Simulation summary

- Sn(NMe2)4 adsorbed on bare Ge(100), with buckled dimers (p(2×2)), coverage 0.78 × 10¹⁴ cm⁻², molecular state: r²SCAN+rVV10 (remark: at best metastable, as a reacted form is lower in r2SCAN+rVV10) shortest N_ads–Ge_surf bond distance 2.05 Å, largest Δd(Sn-N) on adsorption 0.201 Å, largest Δd(C-N) on adsorption 0.027 Å, largest Δd(C-H) on adsorption -0.013 Å